Simulation summary

amorphous InGaZnO_x (In/Ga/Zn molar ratio 1/3/6), O atom (bonded to 1 In and 3 Zn; 2.94 Å from the defect) at an O vacancy with one H 4.2 Å away (charge -1; as H on metal; the missing O was bonded to 1 Ga and 3 Zn; the metals nearest to the vacant site are Zn at 1.4 Å, Zn at 1.4 Å, Zn at 1.6 Å, Zn at 3.4 Å and Zn at 3.4 Å) by r2SCAN (remark: not checked against measurements; a learned potential made the glass; metals trap two of the electrons, and in HSE06 such forms are almost never as stable as charge +1; without the cell's charged background, about 0.2 eV higher per unit of positive charge; with the core hole its sign may differ) -> initial-state O 1s binding energy relative to the average for oxygen in the defect-free film -0.63 eV, initial-state contribution to the O 1s binding energy shift, referenced to the same atom with no defect present 0.04 eV
hydroxyl-terminated monoclinic HfO₂(-111) with 2.3 terminal and 2.3 bridged OH per nm², band of the torsion of OH bonded to Hf (mixed with the motion of the slab's own bonds; one mode per cell) at the reacting site before the step O-H* + MoOCl4 → O-MoOCl3* + HCl, 1.3 nm² cell by rev-vdW-DF2 (remark: not checked against measurements; other bonds also changed, which the equation doesn't show; less sure, as it couples to atoms that were held) -> infrared intensity I⊥ (per cell, field perpendicular to the surface plane) 17 km/mol
gaseous IrCl2Br2, name: dibromodichloroiridium by binary-encounter-Bethe (BEB) theory on G0W0 levels//ωB97X-D3(BJ) (remark: not checked against measurements; a ground state's spin is unsure) -> total electron impact ionisation cross-section at 10 eV 0.0740 Å², total electron impact ionisation cross-section at 12 eV 0.996 Å², total electron impact ionisation cross-section at 15 eV 3.98 Å², total electron impact ionisation cross-section at 20 eV 9.34 Å², total electron impact ionisation cross-section at 30 eV 15.9 Å², total electron impact ionisation cross-section at 50 eV 20.7 Å²
decomposition of SiH₃CH₃* to CH₃* + SiH₃* on C54-structured TiSi₂(111) with Si termination and a precoverage of 4.4 CH₃CH(CH₃)O/nm², 1.36 nm² cell by rev-vdW-DF2 (remark: this method missed its lab check on clean surfaces' barriers; the layer has a lower arrangement that the search missed; the surface itself rearranges; counts from the reactant's rearranged layer; the top may be too high, as its layer is in a higher form than the reactant's; the search may have missed a lower arrangement of the layer; it binds differently on the clean surface) -> transition-state destabilisation relative to the clean surface, both energies referenced to the gas (positive = less stable) 1.36 eV
2H-AlN, S_{N}-Li_{Al} associate, charge +2, spin 3/2, about C3v symmetry, nucleus: N with 3 Al at 1.90 to 1.94 Å and 1 Li at 2.05 Å, with the most spin, mean of 3 alike by HSE06 (remark: the ground state is unsure) -> p contribution to the site's PAW-sphere spin magnetisation 0.502 electrons
O vacancy with added NH near the interface of Al2O3 on Al0.25Ga0.75N(0001), 0.8 Å into the amorphous Al2O3 from interface 1, the Ga face, (0001), of Al0.25Ga0.75N against Al2O3 by HSE06 (remark: one site in one model; a metastable level; the glass itself may hold the carrier; this method missed its lab check) -> E(+1/0) − EV, with EV of Al₀.₂₅Ga₀.₇₅N 0.26 eV
NbAl₃ [I4/mmm], Ca diffusion via vacancies, on Al's site, paired with a vacancy of Al by RPBE on r2SCAN geometries (remark: not checked against measurements; activation energies built on it missed their lab check) -> migration energy in the (001) plane 1.33 eV, upper-bound activation energy for migration in three dimensions 1.93 eV, E_saddle,max (solute hops) − E_min (solute–vacancy pair) 1.33 eV
cubic BAs [F-43m], interstitial H, net spin 1 μB at charge 0 and 0 μB at charge -1, in a metastable form at charge -1 by DD-r2SCAN (remark: such values missed their lab check) -> PL FWHM (0 K, electron capture, initial charge 0) 0.11 eV, PL FWHM (0 K, hole capture, initial charge -1) 0.15 eV
α-Al2O3 [R-3c], F on O's site next to Ga on Al's site, charge 0, spin 1/2, about C1 symmetry, nucleus: O with 3 Al at 1.82 to 1.92 Å and 1 Ga at 1.94 Å, 1.94 Å from the atom with the most spin by HSE06 (remark: this charge is never the stable one) -> oxygen-17 hyperfine interaction tensor eigenvalue closest to zero -104 MHz, intermediate-magnitude principal value of the ¹⁷O hyperfine tensor -105 MHz, ¹⁷O HFC principal value Aii (greatest in magnitude) -148 MHz, core correction A1c to the ¹⁷O Fermi-contact hyperfine coupling 10.1 MHz
intermediate in the gas-phase exchange of ligands between InCl₃ and BBr₃ to give InBrCl₂ and BBr₂Cl, singlet, with both the old and the new bonds by PBE0-D3(BJ)//ωB97X-D3(BJ) (remark: not checked against measurements) -> H − H(separated reactants) at 298 K -41.1 kJ/mol
non-crystalline InGaZnO₄ formed by cooling at 3 kelvin per picosecond, O atom (neighbours Ga at 1.81 Å (which has 4 O), In at 2.13 Å (6 O), In at 2.20 Å (5 O), In at 2.63 Å (5 O); 2.5 Å from the defect) at an O vacancy (charge 0; the missing O was bonded to 2 In and 1 Ga; nearest metals Ga at 1.5 Å, In at 1.8 Å, In at 2.4 Å, Zn at 3.2 Å and Zn at 3.2 Å), 1 eV broadening, energy scale calibrated to ZnO's measured peak by r2SCAN with a full core hole (remark: not checked against measurements; a learned potential made the glass) -> O K-edge absorption intensity at the top of peak 1 of 3 (as a cross section) 0.90 Mb, X-ray absorption cross-section σ at the 2nd of 3 O K-edge peaks 0.81 Mb, σ_peak (O K-edge XAS, peak 3 of 3) 0.64 Mb
amorphous oxide of Ga and Zn in the atomic ratio 1:5, O atom (of a hydroxyl; neighbours Zn at 2.03 Å (which has 4 O), Zn at 2.07 Å (5 O), Zn at 2.24 Å (4 O); H at 0.993 Å; 0.99 Å from the defect) at interstitial H (charge -1; as a hydroxyl; nearest metals Zn at 2.2 Å, Zn at 2.3 Å, Zn at 2.3 Å, Zn at 2.4 Å and Zn at 2.5 Å) by r2SCAN ΔSCF (remark: a learned potential made the glass; it may ionize in a larger cell; metals trap two of the electrons, and in HSE06 such forms are almost never as stable as charge +1; without the cell's charged background, about 0.2 eV higher per unit of positive charge) -> O 1s core-level shift (CLS) from the mean O binding energy in the pristine film 0.74 eV
MoSi₂ [I4/mmm], Mg diffusion via vacancies, on Si's site, paired with a vacancy of Si by optB86b-vdW on r2SCAN geometries (remark: the same calculation in r2SCAN missed its lab check; may not be converged with the cell's size) -> Q at fixed vacancy concentration 0.84 eV
clean Cu₂O(111), N atom (in C5H8N2; bonded to 3 C; one of 2 alike) of reacted 1,3-dimethylimidazol-2-ylidene (turned into C5H8N2O (with O from the slab, with no bond to the surface)), coverage 0.81 per nm² by r2SCAN+rVV10 (remark: another termination may be more stable; the surface is metastable, as it has a lower form; includes a rearrangement of the slab; other products may be lower) -> minimum N–C bond length 1.36 Å, maximum N–C bond length 1.45 Å, Δz above the uppermost heavy atom of the adsorbate-free surface 2.4 Å
cubic La₂O₃, Clᵢ by DD-RSH-CAM -> nearest-neighbour distance dNN of Cl (neighbour: O), charge +1 1.86 Å
β-Si₃N₄(0001) surface with 6.0 NH₂/nm² and 6.0 NH/nm², reaction N-H* + N-Al(NH2)2* → (N)2Al(NH2)* + NH3 (condensation; following N-H* + AlMe3 → N-AlMe2* + CH4 and then N-AlMe2* + NH3 → N-AlMe(NH2)* + CH4 and then N-AlMe(NH2)* + NH3 → N-Al(NH2)2* + CH4; the grafted Al is bonded to one N and two NH2 of the surface), 1.50 nm² cell by HSE06-D3(BJ)//r2SCAN+rVV10 (remark: not checked against measurements) -> energy of the separated products relative to the initial state 1.27 eV, reaction energy to the separated products, at the best site found 0.31 eV, reaction energy to the bound products, pre-desorption 0.45 eV, energy of desorption of the volatile reaction product 0.81 eV
clean Ti(0001), C atom (in C4H10NSi; bonded to 2 H and Si, and to 3 Ti of the surface) of reacted SiMe2(NMe2)2 (split into C4H10NSi (on Ti), 2 × H (on Ti) and C2H6N (on Ti)), coverage 0.84 per nm² by r2SCAN on r2SCAN+rVV10 geometries (remark: other products may be lower) -> ground-state partial charge on C from Bader analysis -1.36 e, Bader atomic charge q(C) in the core-hole final state, hole charge counted -1.66 e, core-hole-induced increase in the adsorbate's Bader electron count (overestimates CT) 0.66
gas-phase reaction Si(CH₃)₃(N(CH₃)₂) + PH₃ → CH₃Si(CH₃)₂PH₂ + HN(CH₃)₂ by transition-state theory with Eckart tunneling on PBE0-D3(BJ)//ωB97X-D3(BJ) (remark: the same calculation in ωB97M-V missed its lab check on rates) -> decadic logarithm of the reaction rate constant in cm³ per molecule per second at 100 °C in the high-pressure limit -32.8, decadic logarithm of the reaction rate constant in cm³ per molecule per second at 200 °C in the high-pressure limit -28.9, decadic logarithm of the reaction rate constant in cm³ per molecule per second at 300 °C in the high-pressure limit -26.2, decadic logarithm of the reaction rate constant in cm³ per molecule per second at 400 °C in the high-pressure limit -24.4
O-deficient monoclinic ZrO₂ (P21/c) with 1.56% of O sites vacant and uncompensated, clamped to the polar phase's (001) plane at -2% biaxial strain, in its own lowest orientation, Zr32O63 cell by r2SCAN+rVV10 (remark: not checked against measurements) -> relative energy (polar Pca2_1 film = 0) -20.8 meV per formula unit
single layer of WS₂, one impact of a neutral 25 eV H atom, incident along the normal, on a line that passes 0.49 Å from S at the top and 1.42 Å from W 1.6 Å below the top, slab at 0 K, depths below the host's highest atom, negative above it by r2SCAN molecular dynamics (remark: the pseudopotentials make the closest collision's repulsion too low; one trajectory, not a mean) -> depth coordinate of the projectile at time 0.1 fs -2.96 Å, depth coordinate of the projectile at time 1 fs -2.33 Å, depth coordinate of the projectile at time 2 fs -1.70 Å, depth coordinate of the projectile at time 2.9 fs -1.07 Å, depth coordinate of the projectile at time 4.1 fs -0.42 Å, depth coordinate of the projectile at time 5.2 fs -0.25 Å
zinc-blende CdTe [F-43m], Re on Cd's site, net spin 1 μB at charge +2 and 0 μB at charge +1 by DD-r2SCAN -> ΔQ in the one-dimensional configuration coordinate diagram (+2/+1) 2.93 amu^½ Å, maximum atomic displacement between charge states +2 and +1 0.10 Å
monoclinic (P21/c) Hf0.25Zr0.75O2 with Ca on 6.25% of the cation sites and compensating vacancies on 3.12% of the O sites, stress-free, one quasi-random Zr23Hf7Ca2O62 cell by HSE06 (remark: not checked against measurements) -> shortest cell edge in the pseudocubic setting 5.157 Å, intermediate axis length of the pseudocubic unit cell 5.214 Å, largest pseudocubic lattice parameter 5.325 Å
low-cristobalite SiO₂ (101) facet terminated by single silanols at 4.9/nm², C atom (in C6H17HfN2S; bonded to 3 H and N; one of 2 alike) of the adsorbed product of the step O-Hf(NEtMe)3* + H2S → O-Hf(NEtMe)2(SH)* + HNEtMe (earlier: Hf(NEtMe)4 binds at O-H and loses NEtMe as HNEtMe), coverage 0.61 per nm² by r2SCAN ΔSCF on r2SCAN+rVV10 geometries (remark: not checked against measurements; the product may have lower forms) -> C 1s CLS referenced to C bonded to 3 H and N in free Hf(NMeEt)4, average of 4 like atoms -0.19 eV, C 1s ΔEi, initial-state part, relative to C bonded to 3 H and N in gaseous Hf(NEtMe)4, averaged over 4 such atoms 0.19 eV, final-state effect on the carbon 1s binding-energy shift relative to carbon bonded to 3 H and N in gas-phase Hf(NEtMe)4, averaged over 4 such sites -0.38 eV
a shorted capacitor of wurtzite AlN (0001) between Pt(111) electrodes, 8 cation planes thick, fcc Pt strained to fit the film, abrupt single-domain model, with 1/3 N removed for each outermost cation at its top interface, polarized toward the top interface by RPBE on r2SCAN+rVV10 geometries (remark: not checked against measurements; an electrode reconstructed) -> out-of-plane electric field in the film (negative when opposite to the polarization) -10.4 MV/cm